{"formula": "Ni2PtAu", "sg": "Pmmm, no. 47", "xc": "r2SCAN", "interband ε_2 averaged over 800–2500 nm": 48}
{"formula": "NdCoAsO", "sg": "P4/nmm, no. 129", "xc": "r2SCAN", "interband ε_2 averaged over 800–2500 nm": 4.9}
{"formula": "Ti3NbC", "sg": "C2/m", "xc": "r2SCAN", "interband ε_2 averaged over 800–2500 nm": 45}
{"formula": "Ba2MgGa3", "sg": "Cm, no. 8", "xc": "r2SCAN", "interband ε_2 averaged over 800–2500 nm": 21}
{"formula": "YCrAl5", "sg": "P4/mmm, no. 123", "xc": "r2SCAN", "interband ε_2 averaged over 800–2500 nm": 21}
{"formula": "Y5Pd4Si6", "sg": "Immm, no. 71", "xc": "r2SCAN", "interband ε_2 averaged over 800–2500 nm": 23}
{"formula": "Y6BSe5", "sg": "C2/m, no. 12", "xc": "r2SCAN", "interband ε_2 averaged over 800–2500 nm": 5.3}
{"formula": "Ca2Au6Zn3", "sg": "R-3c, no. 167", "xc": "r2SCAN", "interband ε_2 averaged over 800–2500 nm": 38}
{"formula": "NiRhCu2", "sg": "P4mm, no. 99", "xc": "r2SCAN", "interband ε_2 averaged over 800–2500 nm": 63}
{"formula": "PtAu2Zn", "sg": "P4/mmm", "xc": "r2SCAN", "interband ε_2 averaged over 800–2500 nm": 38}
{"formula": "Y6Zn5In", "sg": "Immm, no. 71", "xc": "r2SCAN", "interband ε_2 averaged over 800–2500 nm": 15}
{"formula": "Ta12V", "sg": "R-3m, no. 166", "xc": "r2SCAN", "interband ε_2 averaged over 800–2500 nm": 47}
{"formula": "Ti2CuSi2", "sg": "C2/m", "xc": "r2SCAN", "interband ε_2 averaged over 800–2500 nm": 30}
{"formula": "ScV2", "sg": "I4/mmm, no. 139", "xc": "r2SCAN", "interband ε_2 averaged over 800–2500 nm": 23}
{"formula": "ZrSnBi", "sg": "P4/nmm, no. 129", "xc": "r2SCAN+rVV10", "interband ε_2 averaged over 800–2500 nm": 17}
{"formula": "ScCu2", "sg": "I4/mmm", "xc": "r2SCAN", "interband ε_2 averaged over 800–2500 nm": 15}
{"formula": "La2MgNi4Sb3", "sg": "P-4m2, no. 115", "xc": "r2SCAN", "interband ε_2 averaged over 800–2500 nm": 24}
{"formula": "AgGe3Te4", "sg": "Pm", "xc": "r2SCAN+rVV10", "interband ε_2 averaged over 800–2500 nm": 32}
{"formula": "Hf3Rh4Cu", "sg": "Pmmm, no. 47", "xc": "r2SCAN", "interband ε_2 averaged over 800–2500 nm": 24}
{"formula": "Y2NiN2", "sg": "I4/mmm, no. 139", "xc": "r2SCAN", "interband ε_2 averaged over 800–2500 nm": 23}
{"formula": "CaMg4Sn3", "sg": "P4/mmm, no. 123", "xc": "r2SCAN", "interband ε_2 averaged over 800–2500 nm": 5.0}
{"formula": "La3Au4Si4", "sg": "Immm", "xc": "r2SCAN", "interband ε_2 averaged over 800–2500 nm": 29}
{"formula": "Hf2TiNbN", "sg": "P4/mmm, no. 123", "xc": "r2SCAN", "interband ε_2 averaged over 800–2500 nm": 38}
{"formula": "HfAuZn2", "sg": "Cmcm, no. 63", "xc": "r2SCAN", "interband ε_2 averaged over 800–2500 nm": 33}